Computed values

When Tl4VCl7 in C2/m, #12 is calculated with r2SCAN+U+rVV10, the occupied Cl 3p band centre relative to the VBM is -2.41 eV. When KSbCl4 in C2/c, #15 is calculated with r2SCAN+rVV10, the occupied Cl 3p band centre relative to the VBM is -2.00 eV. When BaLaCuSe3 in Pnma is calculated with r2SCAN+rVV10, the occupied Cu 3d band centre relative to the VBM is -1.56 eV, the Se 4p electron count per atom (filled states) is 5.0 and the occupied Se 4p band centre relative to the VBM is -2.32 eV. When In3TiBr6 in P21/c, #14 is calculated with r2SCAN+U+rVV10, the occupied Br 4p band centre relative to the VBM is -2.95 eV. When BaHfSe2S in P4/mmm, #123 is calculated with r2SCAN+rVV10, the occupied S 3p band centre relative to the VBM is -2.61 eV. When Pu2H4Se in R-3m is calculated with r2SCAN meta-GGA, the occupied Se 4p band centre relative to the VBM is -2.94 eV. We ran r2SCAN+rVV10 on Ba2ZrSeS3 in Immm, #71 and found that its occupied S 3p band centre relative to the VBM is -1.63 eV. When Rb3LaSc2Te6 in C2/m is calculated with r2SCAN+rVV10, the occupied Sc 3d band centre relative to the VBM is -1.78 eV, the Te 5s electron count per atom (filled states) is 1.8, the occupied Te 5s band centre relative to the VBM is -10.07 eV, the Te 5p electron count per atom (filled states) is 4.9 and the occupied Te 5p band centre relative to the VBM is -1.70 eV. When LiCeZnAs2 in P3m1, #156 is calculated with r2SCAN meta-GGA, the occupied As 4s band centre relative to the VBM is -10.82 eV, the As 4p electron count per atom (filled states) is 4.3 and the occupied As 4p band centre relative to the VBM is -2.54 eV. When LaZnInSe3 in P21/m, #11 is calculated with r2SCAN+rVV10, the occupied In 5s band centre relative to the VBM is -2.91 eV, the In 5p electron count per atom (filled states) is 1.1, the Se 4p electron count per atom (filled states) is 4.8 and the occupied Se 4p band centre relative to the VBM is -2.37 eV. We ran r2SCAN+rVV10 on BaAgNbS4 in P21/m, #11 and found that its occupied S 3p band centre relative to the VBM is -2.24 eV. We ran r2SCAN+U+rVV10 on CuPuBr5 in C2/c, #15 and found that its occupied Br 4p band centre relative to the VBM is -2.27 eV. When TlAlThS4 in P21/m, #11 is calculated with r2SCAN+rVV10, the occupied Th 5f band centre relative to the VBM is -1.56 eV, the S 3p electron count per atom (filled states) is 4.6 and the occupied S 3p band centre relative to the VBM is -2.00 eV. When KBiCdBr6 in P-31c, #163 is calculated with r2SCAN+rVV10, the occupied Cd 4d band centre relative to the VBM is -6.99 eV, the Br 4p electron count per atom (filled states) is 5.5 and the occupied Br 4p band centre relative to the VBM is -1.26 eV. We ran r2SCAN+rVV10 on FrGdCdTe3 in Cmcm and found that its occupied Te 5s band centre relative to the VBM is -10.39 eV, its Te 5p electron count per atom (filled states) is 4.8 and its occupied Te 5p band centre relative to the VBM is -1.69 eV. We ran r2SCAN+rVV10 on In3SBr7 in P3m1, #156 and found that its occupied Br 4p band centre relative to the VBM is -1.49 eV. We ran r2SCAN+rVV10 on RbIn3Br6 in P21/c, #14 and found that its occupied Br 4p band centre relative to the VBM is -2.31 eV. We ran r2SCAN+rVV10 on LiBaSbS3 in Pbam and found that its occupied S 3p band centre relative to the VBM is -1.74 eV. We ran r2SCAN+rVV10 on Na3Tl3ZnBr8 in R-3m, #166 and found that its occupied Br 4p band centre relative to the VBM is -1.86 eV. When Tl3Nd2HoS6 in C2/m, #12 is calculated with r2SCAN+rVV10, the occupied S 3p band centre relative to the VBM is -2.49 eV. We ran r2SCAN+rVV10 on CsRbSnTeS2 in C2/m, #12 and found that its occupied S 3p band centre relative to the VBM is -1.89 eV. We ran r2SCAN+rVV10 on Ag15Nb2V3S20 in P-42m, #111 and found that its occupied S 3p band centre relative to the VBM is -3.39 eV. When GaC3H7S2 in P-1, #2 is calculated with r2SCAN+rVV10, the occupied H 1s band centre relative to the VBM is -5.34 eV, the S 3p electron count per atom (filled states) is 4.4 and the occupied S 3p band centre relative to the VBM is -2.34 eV. When K2HfBr2Cl4 in C2/m, #12 is calculated with r2SCAN+rVV10, the occupied Cl 3p band centre relative to the VBM is -1.62 eV.